Computed values

formula	system	theory	remark	contribution of the assigned motion to the band [%]
(10-10) surface of AlN with one NH<sub>2</sub> group bonded to each outermost aluminum and one hydrogen atom to each outermost nitrogen	band of the bend of NH bonded to Al and Hf (mixed with the Al-N stretch of NH2 bonded to Al; the lower in wavenumber of 2 such; one mode per cell) at the reacting site after the step N-H* + HfCl4 → N-HfCl3* + HCl, 0.9 nm² supercell	r²SCAN+rVV10	noisy force constants; the product may have lower forms	46